* FeP3O11 in C2/c, (11-1) surface, ending in O over half a plane of O, O, P, half a plane of O, O, O and P: r²SCAN+U surface energy 0.34 J/m2